W2MnPtNi2 (P4mm) (+1.6% biaxial strain in the (100) plane) was studied in PBEsol, where its lattice constant c equals 11.41 Å, its density equals 15.12 g/cm³, its mean distance to the nearest neighbour equals 2.622 Å, its shortest distance from Ni to its first shell of neighbours equals 2.614 Å, its longest distance from Ni to its first shell of neighbours equals 2.693 Å and its strain normal to the (100) plane equals -0.957 %. Ni3N (P6322) (-1% uniaxial strain along [11-20]) was studied in r2SCAN, where its lattice constant c equals 4.261 Å, its density equals 8.210 g/cm³, its mean distance to the nearest neighbour equals 1.864 Å, its shortest distance from Ni to its first shell of neighbours equals 1.863 Å, its longest distance from Ni to its first shell of neighbours equals 1.870 Å and its mean transverse strain equals 0.362 %. As measured, Ni3N (hexagonal, P6322) has a = 4.62, c = 4.3 Å (recovered from 20 GPa and 2000 K, electron diffraction). As measured, unstrained Ni3N (hexagonal, P6322) has a density of 7.66 g/cm³.